low-cristobalite SiO2(101) with 4.9 single silanol groups per square nanometre, reaction O-Hf(NEtMe)3* → O-HfH(NEtMe)2* + MeN=CHMe (β-hydride elimination; following O-H* + Hf(NEtMe)4 → O-Hf(NEtMe)3* + HNEtMe; the grafted Hf is bonded to one O and one OH of the surface), 1.63 nm² cell; transition-state theory on RPBE//r2SCAN+rVV10 (remark: not checked against measurements; the products lie above the transition state; the saddle may be that of another motion); log10 of the rate coefficient for crossing the barrier, in s⁻¹, at 100 °C -7.4; log10 of the rate coefficient for crossing the barrier, in s⁻¹, at 200 °C -3.1; log10 of the rate coefficient for crossing the barrier, in s⁻¹, at 300 °C -0.3; log10 of the rate coefficient for crossing the barrier, in s⁻¹, at 400 °C 1.7
H-covered Si(001)-2×1 with rebonded SB steps, reaction GeH2(g) + H* → GeH3* (insertion in a surface bond) at a surface Si atom that is rebonded to a step, 4.73 nm² cell; transition-state theory on ωB97M-V//r2SCAN+rVV10 (remark: not checked against measurements); log k (base 10, s⁻¹) referenced to the adsorbed state, T = 1000 °C 11.1
Si(001)-(2×1) with all other surface sites capped by H, reaction Ge2H6(g) → GeH3* + GeH3* (dissociative adsorption; GeH3 goes to the Si atom and GeH3 to the C atom) at the two atoms of one dimer (bare Si and bare C), 2.36 nm² cell; transition-state theory on ωB97M-V//r2SCAN+rVV10 with a CCSD(T) cluster correction (remark: r2SCAN+rVV10 missed its lab check on barriers); log k (base 10, s⁻¹) referenced to the adsorbed state, T = 800 °C 9.3; log k (base 10, s⁻¹) referenced to the adsorbed state, T = 1000 °C 9.8
clean Si(001)-2×1 with one Ge atom just underneath the site, reaction GeH4(g) → GeH3* + H* (dissociative adsorption) at the two atoms of one dimer (bare Si and bare Si), 2.36 nm² cell; transition-state theory on HSE06-D3(BJ)//r2SCAN+rVV10 (remark: r2SCAN+rVV10 missed its lab check on barriers); log k (base 10, s⁻¹) referenced to the adsorbed state, T = 800 °C 10.6; log k (base 10, s⁻¹) referenced to the adsorbed state, T = 1000 °C 10.9
β-phase Si3N4(0001) with surface group densities of 6.0 nm⁻² (NH2) and 6.0 nm⁻² (NH), reaction Hf-N-H* + Ti(NMe2)4 → Hf-N-Ti(NMe2)3* + HNMe2 (next cycle's ligand exchange; following N-H* + HfCl4 → N-HfCl3* + HCl and then N-HfCl3* + NH3 → N-HfCl2(NH2)* + HCl and then N-HfCl2(NH2)* + NH3 → N-HfCl(NH2)2* + HCl and then N-HfCl(NH2)2* + NH3 → N-Hf(NH2)3* + HCl; the grafted Hf is bonded to one N and two NH2 of the surface), 1.50 nm² cell; transition-state theory on rev-vdW-DF2//r2SCAN+rVV10 (remark: r2SCAN+rVV10 missed its lab check on barriers); log k (base 10, s⁻¹) referenced to the adsorbed state, T = 100 °C 4.3; log k (base 10, s⁻¹) referenced to the adsorbed state, T = 200 °C 5.8; log k (base 10, s⁻¹) referenced to the adsorbed state, T = 300 °C 6.8; log k (base 10, s⁻¹) referenced to the adsorbed state, T = 400 °C 7.5
(2×1)-reconstructed Ge(100) carrying one Cl on every dimer atom, etch step (*Ge)GeCl3 → *GeCl + GeCl2(g) (GeCl2 leaving; once the site has reacted with 2 HCl), 1.28 nm² cell; transition-state theory on HSE06-D3(BJ)//r2SCAN+rVV10 with a ωB97M-V cluster correction (remark: r2SCAN+rVV10 missed its lab check on barriers; includes the strain of a crowded layer); log10 of the rate coefficient for barrier crossing in s⁻¹ at 25 °C -4.4; log10 of the rate coefficient for barrier crossing in s⁻¹ at 250 °C 3.2; log10 of the rate coefficient for barrier crossing in s⁻¹ at 600 °C 7.3
unpassivated clean AlN(11-20) surface, reaction Zn (adatom) + Al (top layer) → Zn (top layer) + Al (adatom) (an adatom's exchange into the top layer), 1.07 nm² cell; transition-state theory on HSE06-D3(BJ)//r2SCAN+rVV10 (remark: not checked against measurements); log10 of the rate coefficient for crossing the barrier, in s⁻¹, at 1100 °C 2.4; log10 of the rate coefficient for crossing the barrier, in s⁻¹, at 1350 °C 4.0; log10 of the rate coefficient for crossing the barrier, in s⁻¹, at 1600 °C 5.2
unpassivated clean GaAs(110) surface, reaction Mg (adatom) + Ga (top layer) → Mg (top layer) + Ga (adatom) (an adatom's exchange into the top layer), 1.35 nm² cell; transition-state theory on rev-vdW-DF2//r2SCAN+rVV10 (remark: not checked against measurements); log10 of the rate coefficient for crossing the barrier, in s⁻¹, at 400 °C 6.0; log10 of the rate coefficient for crossing the barrier, in s⁻¹, at 550 °C 7.3; log10 of the rate coefficient for crossing the barrier, in s⁻¹, at 700 °C 8.2